Ir(CH₂CHCH)* on Ir(100); rev-vdW-DF2; sum of net atomic Bader charges over the adsorbate: -0.13 e; ΔΦ upon adsorption (1 adsorbate per 1.19 nm²): -0.76 eV; highest harmonic wavenumber of the adsorbate: 3077 cm⁻¹
CH3N(CH)CH3 adsorbed on Al/Ru-terminated RuAl(110); rev-vdW-DF2; sum of net atomic Bader charges over the adsorbate: -0.65 e; ΔΦ upon adsorption (1 adsorbate per 1.01 nm²): -0.79 eV; highest harmonic wavenumber of the adsorbate: 3020 cm⁻¹
Ru(cyclo[CH2CHCHCHCHCH]) adsorbed on Ru(0001) precovered with 3.9 CO per nm², in-plane cell area 1.02 nm²; rev-vdW-DF2; sum of net atomic Bader charges over the adsorbate: 0.34 e; adsorbate-induced work function change: -0.98 eV; highest harmonic wavenumber of the adsorbate: 3112 cm⁻¹